defect chalcopyrite cadmium indium telluride (I-4) | r²SCAN and r²SCAN+rVV10 (remark: signs depend on the cell's orientation) | linear electro-optic coefficient r41 -6.03 pm/V | linear electro-optic coefficient r63 -5.73 pm/V | linear electro-optic coefficient r51 1.22 pm/V | linear electro-optic coefficient r13 1.05 pm/V
K2CuNbS4 (Fddd) | r²SCAN+rVV10 | specific heat cv at 298 K 0.503 J/g·K
Sr(OH)2·H2O (Pmc21), electrons | HSE06 + SOC | Seebeck coefficient at room temperature and a carrier concentration of 1e+18 cm⁻³ -402 μV/K | Seebeck coefficient at room temperature and a carrier concentration of 1e+19 cm⁻³ -212 μV/K | Seebeck coefficient at room temperature and a carrier concentration of 1e+20 cm⁻³ -68 μV/K
SrHgO2 (R-3m) | r2SCAN | Sr c-axis RMS displacement at 298 K 0.103 Å | Sr RMS displacement ⊥ c at 298 K 0.112 Å | Hg c-axis RMS displacement at 298 K 0.089 Å | Hg RMS displacement ⊥ c at 298 K 0.129 Å | O c-axis RMS displacement at 298 K 0.094 Å | O RMS displacement ⊥ c at 298 K 0.134 Å
Ca2RuSbO6 (P21/c) | r2SCAN | specific heat cv at 298 K 0.489 J/g·K
SrAg4Sb2 (R-3m), electrons | r²SCAN + SOC (remark: The undoped crystal's own electrons and holes change the coefficient by 10 μV/K or more up to 10²¹ per cm³ at 300 K, up to 10²¹ at 600 K and up to 10²¹ at 900 K, and the second set's often at heavier doping and lower temperature too. Those values hang on the overlap, and on giving electrons and holes the same relaxation time. r2SCAN can close a real gap. HSE06 gives these bands no gap) | Seebeck coefficient at 600 K and a carrier concentration of 1e+18 cm⁻³ -21 μV/K | Seebeck coefficient at 600 K and a carrier concentration of 1e+19 cm⁻³ -21 μV/K | Seebeck coefficient at 600 K and a carrier concentration of 1e+20 cm⁻³ -22 μV/K | Seebeck coefficient at 600 K and a carrier concentration of 1e+21 cm⁻³ -27 μV/K
As2TeSe2 (R3m), holes | r²SCAN + SOC (remark: The undoped crystal's own electrons and holes change the coefficient by 10 μV/K or more up to 10¹⁸ per cm³ at 600 K and up to 10¹⁹ at 900 K, and the second set's often at heavier doping and lower temperature too. Those values, of which some even have their sign reversed, hang on the gap, and on giving electrons and holes the same relaxation time. r2SCAN usually makes a gap too narrow. HSE06 gives these bands a gap of 0.69 eV) | Seebeck coefficient at 600 K and a carrier concentration of 1e+18 cm⁻³ 410 μV/K | Seebeck coefficient at 600 K and a carrier concentration of 1e+19 cm⁻³ 458 μV/K | Seebeck coefficient at 600 K and a carrier concentration of 1e+20 cm⁻³ 270 μV/K | Seebeck coefficient at 600 K and a carrier concentration of 1e+21 cm⁻³ 108 μV/K
ordered In0.125Ga0.875N (Cm) | r2SCAN | root-mean-square displacement of In along one axis at 0 K 0.032 Å | root-mean-square displacement of Ga along one axis at 0 K 0.035 Å | root-mean-square displacement of N along one axis at 0 K 0.049 Å
norrishite (K0.5Li0.5MnSi2O6) | r²SCAN+U | vibrational Helmholtz free energy at 50 K 88 meV per atom | vibrational Helmholtz free energy at 100 K 87 meV per atom | vibrational Helmholtz free energy at 200 K 80 meV per atom | vibrational Helmholtz free energy at 298 K 67 meV per atom | vibrational Helmholtz free energy at 600 K -5 meV per atom | vibrational Helmholtz free energy at 1000 K -153 meV per atom
Co3SnGe2 (P6/mmm) | PBEsol + SOC | Tc with μ* = 0.10 0.00 K | Tc with μ* = 0.16 0.00 K
Mg3Ir3Si8 (F-43m) | r2SCAN (remark: without LO-TO splitting) | top zone-centre optical mode 453 cm-1
MgGaAlO4 (P4122) | r2SCAN | high-frequency dielectric constant 3.24 | ionic dielectric constant 5.59 | optical refractive index 1.80 | birefringence 0.001 | below-bandgap Fresnel reflectance 0.082 | electronic polarisability 6.94 Å³ per formula unit
ordered Hf0.5Zr0.5O2 (P21) | r2SCAN | largest ωLO among the polar modes 790 cm-1
LiYMo3O8 (P3m1) | r²SCAN+U (remark: without LO-TO splitting) | top zone-centre optical mode 784 cm-1
NdCuOTe (P4/nmm), electrons | HSE06 | Seebeck coefficient at room temperature and a carrier concentration of 1e+18 cm⁻³ -611 μV/K | Seebeck coefficient at room temperature and a carrier concentration of 1e+19 cm⁻³ -413 μV/K | Seebeck coefficient at room temperature and a carrier concentration of 1e+20 cm⁻³ -225 μV/K | Seebeck coefficient at room temperature and a carrier concentration of 1e+21 cm⁻³ -75 μV/K
La11Y5O24 (C2) | r2SCAN | piezoelectric stress coefficient e33 maximized over crystal orientation 0.10 C m⁻² | maximum longitudinal piezoelectric coefficient d33* 0.6 pC/N | maximum shear piezoelectric charge constant 1.2 pC/N | hydrostatic charge coefficient dh (absolute value) 0.6 pC/N | maximum longitudinal piezoelectric voltage coefficient 4.5 mV m/N | maximum k_t² 0.0 %